DFT results

## PbGe6S2Se5 (space group C2/m, monoclinic)
PET-MAD-S 1.6 (machine-learned potential) results
lowest zone-center optical phonon frequency (negative if imaginary): -101.5 cm⁻¹

## O (oxygen) (space group P4_2/mnm, tetragonal), at 6 GPa
sX-LDA results
maximum local spin moment: 0.889 μB

## yttrium nickel manganese germanide (Y2Ni3MnGe4) (space group P-4m2, tetragonal)
MS-PBEl results
remark: doubtful: it includes the strain energy of another functional's geometry
formation enthalpy: -0.70 eV per atom

## TaV7 (space group I4/mmm)
r2SCAN results
cell volume per atom: 13.9 Å3/atom

## CaCo3CuB (space group P6/mmm)
SevenNet-0 (machine-learned potential) results
cell volume per atom: 12.8 Å3/atom

## Cd4SnSe5 (space group I-4)
r2SCANh results
calculated energy gap: 1.95 eV

## Ti2Mg3Al3 (space group Pmmm)
MACE-MPA-0 (machine-learned potential) results
B_0: 72 GPa

## Cd2InSbO6 (space group R3, rhombohedral)
r2SCAN results
Debye temperature Θ_D from the average sound velocity: 440.5 K

## La3YIn4 (space group P4/mmm), +1.5% uniaxial strain along [100]
PBEsol results
calculated energy gap: 0.00 eV

## cadmium mercury zinc telluride (Cd3Hg2ZnTe6) (space group P3m1, trigonal), +0.8% biaxial strain in the (0001) plane
HSE06 results
calculated minimum direct energy gap: 0.746 eV
E_strained − E_unstrained: 0.878 meV atom⁻¹
average in-plane stress (tensile positive): 0.598 GPa

## lithium mercury thallium telluride (LiHg2TlTe4) (space group Fmm2, orthorhombic)
HSE06 results
calculated energy gap: 0.82 eV

## cesium lead telluride (Cs2PbTe2) (space group Ibam, orthorhombic), +1.2% biaxial strain in the (001) plane
B1WC results
calculated energy gap: 2.28 eV

## intermetallic Sc3FeIn (space group Pm-3m, cubic)
PBEsol+SOC results
density of states within about 0.2 eV of the Fermi energy: 0.852 states/eV per atom

## lutetium copper silicide (LuCu2Si) (space group Cmcm, orthorhombic), -1% biaxial strain in the (100) plane
r2SCAN results
density of states within about 0.2 eV of the Fermi energy: 0.400 states/eV per atom
E_strained − E_unstrained: 2.077 meV atom⁻¹
average in-plane stress (tensile positive): -1.616 GPa

## intermetallic La2Pt3ZnSn4 (space group P-4m2, tetragonal)
OFR2 results
remark: doubtful: it includes the strain energy of another functional's geometry
formation enthalpy: -0.86 eV per atom

## Ti2VSe6 (space group C2/m)
TASK results
density of states within about 0.2 eV of the Fermi energy: 0.376 states/eV per atom
DOS spin polarization near E_F: 72.86 %
maximum local spin moment: 1.634 μB